Simulation summary

non-crystalline HfO2 on top of a single WS2 monolayer, model's 20 Hf atoms bonded to six O in the amorphous HfO2 in a stack by PBEsol on HSE06+D3(BJ) geometries (remark: atoms' shifts narrowly missed their lab check; one small model of the interface; the frozen core made Hf's shifts 21% too large in test molecules) => mean initial-state ΔBE(Hf 4f) relative to the a-HfO2 interior average -0.14 eV, lowest initial-state Hf 4f BE shift with respect to the average line position inside the a-HfO2 -0.84 eV, maximum initial-state Hf 4f core-level shift relative to the mean line inside the amorphous HfO2 0.38 eV
W(110)–monoclinic HfO2(010)–W(110) junction with O added at an areal density of 5.6 nm⁻², model's 6 Hf atoms bonded to six O in the monoclinic HfO2(010) in a stack by PBEsol on r2SCAN geometries (remark: atoms' shifts narrowly missed their lab check; one small model of the interface; the shift's zero is unsure by a few tenths of an eV; the frozen core made Hf's shifts 21% too large in test molecules) => average initial-state Hf 4f XPS shift from the mean binding energy in the monoclinic HfO2(010) region 3–5.5 Å away from the metal 0.04 eV, min. initial-state Hf 4f BE shift vs. the mean line in m-HfO2(010) at 3–5.5 Å from the metal -0.35 eV, maximum initial-state Hf 4f core-level shift relative to the mean line in monoclinic HfO2(010) at 3 to 5.5 Å from the metal 0.51 eV
HfO2/Si(001) stack, model's 16 Hf atoms bonded to seven O in the amorphous HfO2 in a stack by PBEsol on HSE06 geometries (remark: atoms' shifts narrowly missed their lab check; one small model of the interface; the frozen core made Hf's shifts 21% too large in test molecules) => mean initial-state ΔBE(Hf 4f) relative to the a-HfO2 interior average 0.04 eV, lowest initial-state Hf 4f BE shift with respect to the average line position inside the a-HfO2 -0.30 eV, maximum initial-state Hf 4f core-level shift relative to the mean line inside the amorphous HfO2 0.56 eV
HfO2/Ge(001) stack, model's 17 Hf atoms bonded to seven O in the amorphous HfO2 in a stack by PBEsol on HSE06 geometries (remark: atoms' shifts narrowly missed their lab check; one small model of the interface; the frozen core made Hf's shifts 21% too large in test molecules) => mean initial-state ΔBE(Hf 4f) relative to the a-HfO2 interior average -0.02 eV, lowest initial-state Hf 4f BE shift with respect to the average line position inside the a-HfO2 -0.46 eV, maximum initial-state Hf 4f core-level shift relative to the mean line inside the amorphous HfO2 0.47 eV
TaN(001)/m-HfO2(001)/TaN(001) stack, model's 2 Hf atoms bonded to five O in the monoclinic HfO2(001) in a stack by PBEsol on r2SCAN geometries (remark: atoms' shifts narrowly missed their lab check; one small model of the interface; the stack has a lower, rebuilt form; the shift's zero is unsure by a few tenths of an eV; the frozen core made Hf's shifts 21% too large in test molecules) => average initial-state Hf 4f XPS shift from the mean binding energy in the monoclinic HfO2(001) region 3–5.5 Å away from the metal -0.35 eV, min. initial-state Hf 4f BE shift vs. the mean line in m-HfO2(001) at 3–5.5 Å from the metal -0.42 eV, maximum initial-state Hf 4f core-level shift relative to the mean line in monoclinic HfO2(001) at 3 to 5.5 Å from the metal -0.27 eV
a-HfO2/a-InGa3Zn2O8 stack, model's 22 Hf atoms bonded to six O in the amorphous HfO2 in a stack by PBEsol on HSE06 geometries (remark: atoms' shifts narrowly missed their lab check; one small model of the interface; the frozen core made Hf's shifts 21% too large in test molecules) => mean initial-state ΔBE(Hf 4f) relative to the a-HfO2 interior average -0.01 eV, lowest initial-state Hf 4f BE shift with respect to the average line position inside the a-HfO2 -0.41 eV, maximum initial-state Hf 4f core-level shift relative to the mean line inside the amorphous HfO2 0.61 eV
orthorhombic HfO2(100) on amorphous Al2O3, model's 48 Hf atoms bonded to seven O in the orthorhombic HfO2 in a stack by PBEsol on HSE06 geometries (remark: atoms' shifts narrowly missed their lab check; one small model of the interface; the frozen core made Hf's shifts 21% too large in test molecules) => mean initial-state Hf 4f binding-energy shift (relative to the mean line inside the orthorhombic HfO2) -0.03 eV, lowest initial-state Hf 4f binding-energy shift (relative to the mean line inside the orthorhombic HfO2) -0.56 eV, highest initial-state Hf 4f binding-energy shift (relative to the mean line inside the orthorhombic HfO2) 0.48 eV
HfO2/SiO2 (both amorphous) between (001)-oriented TiN electrodes with O added at an areal density of 1.7 nm⁻², model's 13 Hf atoms bonded to six O in the amorphous HfO2 in a stack by PBEsol on r2SCAN geometries (remark: atoms' shifts narrowly missed their lab check; one small model of the interface; the shift's zero is unsure by a few tenths of an eV; the frozen core made Hf's shifts 21% too large in test molecules) => average initial-state Hf 4f core-level shift relative to the mean line in amorphous HfO2 3 to 5.5 Å from the metal 0.18 eV, minimum initial-state contribution to the Hf 4f binding-energy shift, measured from the mean line 3 to 5.5 Å into the amorphous HfO2 from the metal -0.30 eV, highest Hf 4f binding energy shift without final-state screening, with zero at the mean line in amorphous HfO2 at a distance of 3 to 5.5 Å from the metal 0.75 eV
TiN(001)/m-HfO2(010)/TiN(001) stack, model's 7 Hf atoms bonded to five O and one N in the monoclinic HfO2(010) in a stack by PBEsol on r2SCAN geometries (remark: atoms' shifts narrowly missed their lab check; one small model of the interface; the stack has a lower, rebuilt form; the shift's zero is unsure by a few tenths of an eV; the frozen core made Hf's shifts 21% too large in test molecules) => average initial-state Hf 4f XPS shift from the mean binding energy in the monoclinic HfO2(010) region 3–5.5 Å away from the metal -0.33 eV, min. initial-state Hf 4f BE shift vs. the mean line in m-HfO2(010) at 3–5.5 Å from the metal -0.53 eV, maximum initial-state Hf 4f core-level shift relative to the mean line in monoclinic HfO2(010) at 3 to 5.5 Å from the metal -0.05 eV
o-phase Hf0.5Zr0.5O2 with W(001) top and bottom electrodes and 6.0 added O per nm², model's 27 Hf atoms bonded to seven O in the orthorhombic Hf0.5Zr0.5O2 in a stack by PBEsol on r2SCAN geometries (remark: atoms' shifts narrowly missed their lab check; one small model of the interface; the stack has a lower, rebuilt form; the shift's zero is unsure by a few tenths of an eV; the frozen core made Hf's shifts 21% too large in test molecules) => mean initial-state Hf 4f binding-energy shift (relative to the mean line 3 to 5.5 Å from the metal in the orthorhombic Hf0.5Zr0.5O2) -0.03 eV, lowest initial-state Hf 4f binding-energy shift (relative to the mean line 3 to 5.5 Å from the metal in the orthorhombic Hf0.5Zr0.5O2) -0.22 eV, highest initial-state Hf 4f binding-energy shift (relative to the mean line 3 to 5.5 Å from the metal in the orthorhombic Hf0.5Zr0.5O2) 0.40 eV
o-HfO2(100)/a-SiO2 heterostructure, model's 3 Hf atoms bonded to six O in the orthorhombic HfO2 in a stack by PBEsol on HSE06 geometries (remark: atoms' shifts narrowly missed their lab check; one small model of the interface; the frozen core made Hf's shifts 21% too large in test molecules) => mean initial-state Hf 4f binding-energy shift (relative to the mean line inside the orthorhombic HfO2) -0.03 eV, lowest initial-state Hf 4f binding-energy shift (relative to the mean line inside the orthorhombic HfO2) -0.38 eV, highest initial-state Hf 4f binding-energy shift (relative to the mean line inside the orthorhombic HfO2) 0.31 eV
HfO2/SiO2 on Si(110), model's 7 Hf atoms bonded to seven O in the amorphous HfO2 in a stack by PBEsol on HSE06 geometries (remark: atoms' shifts narrowly missed their lab check; one small model of the interface; the frozen core made Hf's shifts 21% too large in test molecules) => mean initial-state ΔBE(Hf 4f) relative to the a-HfO2 interior average 0.15 eV, lowest initial-state Hf 4f BE shift with respect to the average line position inside the a-HfO2 -0.12 eV, maximum initial-state Hf 4f core-level shift relative to the mean line inside the amorphous HfO2 0.58 eV
a-Hf0.5Zr0.5O2/a-SiO2 stack, model's 8 Hf atoms bonded to seven O in the amorphous Hf0.5Zr0.5O2 in a stack by PBEsol on HSE06 geometries (remark: atoms' shifts narrowly missed their lab check; one small model of the interface; the frozen core made Hf's shifts 21% too large in test molecules) => mean initial-state ΔBE(Hf 4f) relative to the a-Hf0.5Zr0.5O2 interior average 0.04 eV, lowest initial-state Hf 4f BE shift with respect to the average line position inside the a-Hf0.5Zr0.5O2 -0.37 eV, maximum initial-state Hf 4f core-level shift relative to the mean line inside the amorphous Hf0.5Zr0.5O2 0.49 eV
a-HfO2/a-In2O3 stack, model's 3 Hf atoms bonded to five O in the amorphous HfO2 in a stack by PBEsol on HSE06 geometries (remark: atoms' shifts narrowly missed their lab check; one small model of the interface; the frozen core made Hf's shifts 21% too large in test molecules) => mean initial-state ΔBE(Hf 4f) relative to the a-HfO2 interior average -0.06 eV, lowest initial-state Hf 4f BE shift with respect to the average line position inside the a-HfO2 -0.28 eV, maximum initial-state Hf 4f core-level shift relative to the mean line inside the amorphous HfO2 0.22 eV
a-HfO2 between ruthenium (0001) contacts, model's 21 Hf atoms bonded to seven O in the amorphous HfO2 in a stack by PBEsol on r2SCAN geometries (remark: atoms' shifts narrowly missed their lab check; one small model of the interface; the stack has a lower, rebuilt form; the shift's zero is unsure by a few tenths of an eV; the frozen core made Hf's shifts 21% too large in test molecules) => average initial-state Hf 4f core-level shift relative to the mean line in amorphous HfO2 3 to 5.5 Å from the metal 0.11 eV, minimum initial-state contribution to the Hf 4f binding-energy shift, measured from the mean line 3 to 5.5 Å into the amorphous HfO2 from the metal -0.46 eV, highest Hf 4f binding energy shift without final-state screening, with zero at the mean line in amorphous HfO2 at a distance of 3 to 5.5 Å from the metal 0.72 eV
monoclinic HfO2(010) between Pt(111) electrodes, model's 4 Hf atoms bonded to five O and one Pt in the monoclinic HfO2(010) in a stack by PBEsol on r2SCAN geometries (remark: atoms' shifts narrowly missed their lab check; one small model of the interface; the shift's zero is unsure by a few tenths of an eV; the frozen core made Hf's shifts 21% too large in test molecules) => average initial-state Hf 4f XPS shift from the mean binding energy in the monoclinic HfO2(010) region 3–5.5 Å away from the metal -0.02 eV, min. initial-state Hf 4f BE shift vs. the mean line in m-HfO2(010) at 3–5.5 Å from the metal -0.18 eV, maximum initial-state Hf 4f core-level shift relative to the mean line in monoclinic HfO2(010) at 3 to 5.5 Å from the metal 0.10 eV
non-crystalline HfO2 on top of a single WSe2 monolayer, model's 21 Hf atoms bonded to six O in the amorphous HfO2 in a stack by PBEsol on HSE06+D3(BJ) geometries (remark: atoms' shifts narrowly missed their lab check; one small model of the interface; the frozen core made Hf's shifts 21% too large in test molecules) => mean initial-state ΔBE(Hf 4f) relative to the a-HfO2 interior average -0.19 eV, lowest initial-state Hf 4f BE shift with respect to the average line position inside the a-HfO2 -0.69 eV, maximum initial-state Hf 4f core-level shift relative to the mean line inside the amorphous HfO2 0.42 eV
a-HfO2/a-InGaZnO4 stack, model's 23 Hf atoms bonded to seven O in the amorphous HfO2 in a stack by PBEsol on HSE06 geometries (remark: atoms' shifts narrowly missed their lab check; one small model of the interface; the frozen core made Hf's shifts 21% too large in test molecules) => mean initial-state ΔBE(Hf 4f) relative to the a-HfO2 interior average 0.03 eV, lowest initial-state Hf 4f BE shift with respect to the average line position inside the a-HfO2 -0.28 eV, maximum initial-state Hf 4f core-level shift relative to the mean line inside the amorphous HfO2 0.35 eV